According to r²SCAN+rVV10, CsIn3Sb2Te2 (I-4m2) has an E_f of -0.54 eV/atom.